Computed values

[r2SCAN+rVV10] monoclinic Hg2TeF5 [Cm, no. 8]: mass density = 7.06 g/cm³, decomposition energy ΔEd (compound minus competing phases) = 15 meV/atom, atomisation energy per atom = 2.78 eV per atom, DOS at EF = 0.05 per eV per atom
[r2SCAN+rVV10] trigonal Na2ScIn3Te6 [P-3m1, no. 164]: mass density = 5.69 g/cm³, decomposition energy ΔEd (compound minus competing phases) = 16 meV/atom, atomisation energy per atom = 3.30 eV per atom, DOS at EF = 0.14 per eV per atom
[r2SCAN+U] monoclinic Sr5W3O14 [P21/c, no. 14]: mass density = 6.54 g/cm³, decomposition energy ΔEd (compound minus competing phases) = 63 meV/atom
[r2SCAN] monoclinic Sc12C5S7 [C2/m, no. 12]: mass density = 3.65 g/cm³, decomposition energy ΔEd (compound minus competing phases) = -6 meV/atom, atomisation energy per atom = 6.13 eV per atom, DOS at EF = 0.17 per eV per atom
[r2SCAN+rVV10] rhombohedral SrBi2Se4 [R-3m, no. 166]: mass density = 6.60 g/cm³, decomposition energy ΔEd (compound minus competing phases) = 37 meV/atom, atomisation energy per atom = 3.51 eV per atom
[r2SCAN] triclinic GaAl(H2S)BrCl5·H2O [P1, no. 1]: mass density = 2.08 g/cm³, decomposition energy ΔEd (compound minus competing phases) = -26 meV/atom, atomisation energy per atom = 3.26 eV per atom
[r2SCAN] La6YCd [P-6]: mass density = 6.20 g/cm³, decomposition energy ΔEd (compound minus competing phases) = 57 meV/atom, atomisation energy per atom = 3.66 eV per atom, DOS at EF = 1.19 per eV per atom
[r2SCAN] tetragonal LiVO2 [I41/amd, no. 141]: mass density = 4.39 g/cm³, atomisation energy per atom = 5.51 eV per atom, DOS at EF = 0.31 per eV per atom; vs observed: LiVO2 (R-3m): density 4.4 g/cm³
[r2SCAN] triclinic PbThMo10Re2Se6S10 [P-1, no. 2]: mass density = 7.26 g/cm³, decomposition energy ΔEd (compound minus competing phases) = 23 meV/atom
[PBEsol] η-AuSn4 [Ccce, no. 68]: mass density = 8.96 g/cm³, decomposition energy ΔEd (compound minus competing phases) = -11 meV/atom, DOS at EF = 0.46 per eV per atom; vs observed: AuSn4 (η, PtSn4 type, Aea2): density 9.2 g/cm³
[r2SCAN] orthorhombic Ba2Ir3Si5 [Ibam, no. 72]: mass density = 8.71 g/cm³, atomisation energy per atom = 5.49 eV per atom, DOS at EF = 0.471 per eV per atom
[r2SCAN+rVV10] tetragonal SnTe3 [P4/mmm, no. 123]: mass density = 6.55 g/cm³, decomposition energy ΔEd (compound minus competing phases) = 60 meV/atom, atomisation energy per atom = 2.83 eV per atom, DOS at EF = 0.44 per eV per atom
[r2SCAN] tetragonal Ag2AlBSe4 [I-4, no. 82]: mass density = 5.42 g/cm³, decomposition energy ΔEd (compound minus competing phases) = 38 meV/atom, atomisation energy per atom = 3.63 eV per atom
[PBEsol] cubic RbOs2O6 [Fd-3m, no. 227]: mass density = 7.23 g/cm³, DOS at EF = 0.29 per eV per atom
[r2SCAN] tetragonal Mn2NSe [I-42d, no. 122]: mass density = 5.11 g/cm³, decomposition energy ΔEd (compound minus competing phases) = 178 meV/atom, atomisation energy per atom = 4.03 eV per atom, DOS at EF = 0.34 per eV per atom
[r2SCAN+rVV10] trigonal Ti3Fe4SiTe2 [P3m1, no. 156]: mass density = 7.52 g/cm³, decomposition energy ΔEd (compound minus competing phases) = 170 meV/atom, atomisation energy per atom = 4.82 eV per atom